r²SCANh gives Ba2CdS3 (Pnma) a theoretical minimum direct energy gap of 3.21 eV, a crystallographic density D_x of 4.72 g/cc and an energy relative to the most stable decomposition products of -23 meV per atom.
r2SCAN gives ThKF4 (Pm) a theoretical minimum direct energy gap of 0.57 eV.
HSE06 predicts that SbCl5·H2O (P1) has a theoretical minimum direct energy gap of 3.68 eV.
HSE06 predicts that HgBeF4 (Cmcm) has a theoretical minimum direct energy gap of 4.92 eV, a crystallographic density D_x of 5.52 g/cc and an energy relative to the most stable decomposition products of 12 meV per atom.
r²SCANh gives Li3B13N14 (P21) a theoretical minimum direct energy gap of 4.66 eV, a crystallographic density D_x of 2.03 g/cc and an energy relative to the most stable decomposition products of 34 meV per atom.
r²SCAN+U gives ferric oxyhydroxide (P31m) a theoretical minimum direct energy gap of 2.43 eV.
HSE06 predicts that LaCuS2 (P21/c) has a theoretical minimum direct energy gap of 2.18 eV.
HSE06 predicts that Sr2ZnN2 (I4/mmm) has a theoretical minimum direct energy gap of 1.67 eV, a crystallographic density D_x of 4.69 g/cc and an energy relative to the most stable decomposition products of -115 meV per atom.
HSE06 gives stannous bromide (C2/m) a theoretical minimum direct energy gap of 2.75 eV. In experiments on SnBr2 (Pnma), the band gap is 3.4 eV.
HSE06 predicts that AuLu3O4 (Cmcm) has a theoretical minimum direct energy gap of 2.26 eV.
HSE06 gives LiNa9Rb2O6 (P-4m2) a theoretical minimum direct energy gap of 3.36 eV.
PBE gives CuReO4 (I-4) a theoretical minimum direct energy gap of 1.89 eV.
HSE06 gives NaSi2O5H (P1) a theoretical minimum direct energy gap of 6.65 eV.
r2SCAN gives Cr3TlS5 (C2/m) a theoretical minimum direct energy gap of 1.24 eV.
HSE06+D3 predicts that yttrium oxyfluoride (R-3m) (NM calculation) has a theoretical minimum direct energy gap of 6.67 eV and a crystallographic density D_x of 5.23 g/cc. As measured, YOF (rhombohedral, R-3m) has a density of 5.23 g/cm³ (powder, X-ray density, X-ray diffraction).
HSEsol gives TlSi2BTe6 (P1) a theoretical minimum direct energy gap of 2.11 eV, a crystallographic density D_x of 5.76 g/cc and an energy relative to the most stable decomposition products of 46 meV per atom.